Calculated properties

With rev-vdW-DF2, we obtain for the reaction Ru(CH2CHCHCH2)(CO)3* → Ru(CH2CHCHCH2)(CO)2* + CO* on Ru(0001) precovered with 1.9 CH2CHCHCH2 per nm² (1.59 nm² cell) a length of the breaking Ru-O bond in the transition state of 3.44 Å, a modulus of the imaginary harmonic frequency of the transition structure on a rigid slab of 39 cm^-1, a transition-state net Bader charge of the adsorbate of -1.40 e and a change in forward activation energy on including zero-point energy of -0.03 eV.